GFN1-xTB (tight binding) run on B3NP2 [Imm2], -3% uniaxial strain along [010] finished: E(ε) − E(0) = 13.43 meV atom⁻¹, uniaxial stress σ (positive in tension) = -15.11 GPa